DFT results

With rev-vdW-DF2, we obtain for Ta(NH$_{3}$)Cl$_{2}$(ads) → TaCl$_{2}$(ads) + NH$_{3}$(ads) on ε-TaN(10$\bar{1}$1) (N termination) (remark: the barrier may be too low, as DFT didn't follow the whole path) a d(Ta–N) at the transition state for the bond being cleaved of 2.91 Å, a magnitude of the imaginary frequency at the transition state in the rigid-slab approximation of 83 1/cm, a q$_{Bader}$(ads) at the TS of 0.42 e and a ZPVE correction to the forward barrier height of -0.03 eV.